First-principles data

1. amorphous InGaZnO4 of low density (5.24 g/cm³), In atom (neighbours O at 2.11, 2.12, 2.12, 2.14 and 2.29 Å; nearest metal Zn at 2.93 Å), defect-free, quenched sample 1: LAK ΔSCF on r2SCAN geometries (remark: not checked against measurements; a learned potential made the glass) core-level In 3d binding-energy shift (relative to its element's mean in the defect-free film) -0.03 eV
2. interstitial B at the coincidence interface of tetragonal MoSi2(110) with β-Si3N4(0001), minimum-energy site, areal solute density 1/0.53 nm⁻², commensurate 3:1 surface cells, θ = 29.9°, ε(Si3N4) = 3.1%, 2.8%: r2SCAN (remark: an idealized interface, with no sites tried inside the Si3N4) shortest B-N distance from the solute 1.37 Å, Bader charge of the B solute 0.50 e, Voronoi volume of the B solute 11.5 Å³
3. bare Ru(0001), reaction Hf(MeCp)2Me(OMe) → C14H19HfO* + H* (by C-H scission; Hf(MeCp)2Me(OMe) = methoxo(methyl)bis(methylcyclopentadienyl)hafnium) at a full inhibitor layer of butanethiol (bound by BuSH → C4H9S* + ½ H2; 5.7 per nm²), less one molecule per cell,, 1.57 nm² cell, gas at 10 Pa: transition-state theory on optB88-vdW//r2SCAN+rVV10 (remark: not checked against measurements; an unconfirmed saddle; with estimated vibrations) Arrhenius activation energy of the reaction from the adsorbed state (250 °C) 1.91 eV, log10 of the rate constant of the reaction from the adsorbed state in s⁻¹ (250 °C) -7.9, log10 of the reverse rate constant in s⁻¹ (250 °C) 8.7, log10 of the reaction probability per collision (250 °C) -18.1
4. baddeleyite-type hafnium oxide, nitrogen–silicon defect pair (N_i–Si_Hf), charge 0, spin 1/2, about C1 symmetry, nucleus: Hf with 7 O at 2.03 to 2.36 Å and 1 N at 2.77 Å, 2.77 Å from the atom with the most spin: PBEsol on HSE06 geometries (remark: this charge is never the stable one) net spin on the atom (in its Voronoi cell) 0.018 electrons
5. Ta(NtBu)(NEt2)3 adsorbed on Si(100)-(2×1), with one OH and one H on each dimer, and every OH on the same side of the row, coverage 0.42 per nm², reacted: TaC16H40N4 (with H from the surface, on O): RPBE-D3//r2SCAN+rVV10 (remark: not checked against measurements; other products may be lower) reactive adsorption energy from the gas (negative if exothermic) -1.82 eV
6. a-Si3N4 (4.3 NH2/nm², 4.3 NH/nm²) after the reaction N-H* + MoO2Br2 → N-MoO2Br* + HBr, reaction MoO2Br* + H2 → MoHO2* + HBr, 1.16 nm² surface unit cell: HSE06-D3(BJ)//r2SCAN+rVV10 (remark: not checked against measurements; its edge-sharing tetrahedra may be unusually reactive; one patch of a glass that a learned potential made; the adsorbed by-product has given its proton to another atom; the precursor's own reaction is doubtful; the slab has a lower form) reaction energy (from the separated reactants to the adsorbed products) 0.33 eV, desorption energy of the gaseous product 1.01 eV
7. the reaction CH2CHC(O)CHCCHC* → CH2CHCO* + CHCCHC* on Rh(111): r2SCAN+rVV10//rev-vdW-DF2 (remark: not checked against measurements; the slab's lower magnetic state isn't used) reaction energy (each species adsorbed separately) 0.26 eV
8. a-SiO2 with a surface OH coverage of 4.1 per nm², reaction O-H* + HfCpCl3 → O-Hf(C5H5)Cl2* + HCl (HfCpCl3 = trichloro(cyclopentadienyl)hafnium), 1.45 nm² surface unit cell, gas-phase pressure of 10 Pa: transition-state theory on optB88-vdW//r2SCAN+rVV10 (remark: not checked against measurements; one patch of a glass that a learned potential made; the slab has a lower form) Arrhenius activation energy of desorption of the gaseous product (250 °C) 0.31 eV, log10 of the rate constant of desorption of the gaseous product in s⁻¹ (250 °C) 11.5
9. reaction Al(N(CH3)2)(iPr-amd)* → Al(iPr-amd)* + N(CH3)2* on Al/Ni-terminated NiAl(110), iPr-amd: N,N'-diisopropylacetamidinate: rev-vdW-DF2 (remark: this method puts whole depositions too far uphill) reaction energy (each species adsorbed separately) 0.70 eV
10. surface product of Ru(tmm)(CO)3 + O-H* → O-Ru(CO)3(tmm·H)* on a-Al2O3 with 7.2 OH sites per square nanometer, reaction Ru(CO)3(tmm·H)* + H2 → Ru(CO)2(tmm·H)(H2)* + CO, 1.11 nm² surface unit cell: r2SCAN+rVV10 (remark: one patch of a glass that a learned potential made; the precursor's own reaction is doubtful; the saddle covers only part of the step; the saddle may be that of another motion; the slab has a lower form) Bader charge of the reacting Ru atom at the transition state 0.98 e, Bader charge of the reacting C atom at the transition state 1.20 e
11. W vacancy in a stack of orthorhombic Hf0.5Zr0.5O2 between W(001) electrodes, interface 1, electrode-side interfacial plane, coordination 2 Hf + 8 W, 7.5×10^13 cm^-2: r2SCAN (remark: one site in one model; the defect moves or rebonds away from this site) shortest distance across the vacancy, W-W 2.60 Å
12. cobalt disilicide (CoSi2) in #225, interstitial iridium (Ir_i): RPBE (remark: not checked against measurements) formation energy relative to that of Ir's most stable site (extreme Co-rich limit, where a native defect costs no energy) 0.69 eV, formation energy relative to that of Ir's most stable site (extreme Si-rich limit, where a native defect costs no energy) 1.60 eV, formation energy relative to that of Ir's most stable site (chemical potentials midway between their two extremes) 1.14 eV